First-principles data

Sr3Ca3Ga4As8 in C2, no. 5
functional: PET-MAD-S 1.6 (machine-learned potential)
mean atomic volume: 25.7 Å3/atom

YTaAl4 in F-43m
functional: GGA-PBEsol
mean atomic volume: 17.4 Å3/atom